Computed values

Compound & Space group & Theory & G-modulus [GPa] & Young's modulus E [GPa] \\
\hline
orthorhombic calcium tetraborate & Pnma, orthorhombic & r2SCAN & 118 & 280 \\
tetragonal AgAu$_3$Ni$_2$Pd$_4$ & P4mm, tetragonal & r²SCAN+rVV10 & 49 & 135 \\
monoclinic Li$_2$S$_2$Se$_2$SnZn & Pc, monoclinic & r2SCAN & 18 & 47 \\
orthorhombic PtRb$_6$Te$_2$ & Immm, orthorhombic & r²SCAN+rVV10 & 5 & 14 \\
orthorhombic Br$_4$CdPb & P2$_1$2$_1$2$_1$, orthorhombic & r²SCAN+rVV10 & 8 & 21 \\
hexagonal H$_2$Hf$_2$N$_3$ & P6$_3$/mmc, hexagonal & r²SCAN+D4 & 61 & 147 \\
michenerite (BiPdTe) & - & r2SCAN & 31 & 82 \\
orthorhombic CsO$_5$Sc$_3$ & Pnma, orthorhombic & r²SCAN+rVV10 & 50 & 130 \\
CuAu2TaTe4 & Pma2 & r²SCAN+rVV10 & 20 & 50 \\
rhombohedral C$_3$Cr$_4$N & R3m, rhombohedral & r2SCAN & 238 & 573 \\
monoclinic Bi$_4$Ga$_5$O$_{18}$Rh$_3$ & P2, monoclinic & r2SCAN & 49 & 127 \\
cubic radium nitrate & Pa$\bar{3}$, cubic & r²SCAN+rVV10 & 8 & 22 \\
tetragonal Ge$_{15}$Mg$_{21}$Sr$_5$ & P4/m, tetragonal & r2SCAN & 37 & 90 \\
MoB6O12 & R-3 & r²SCAN+rVV10 & 26.6 & 55.7 \\
tetragonal BBeCCaN & P4/mbm, tetragonal & r2SCAN & 84 & 208 \\
B1 thorium monocarbide & - & r2SCAN & 78 & 198 \\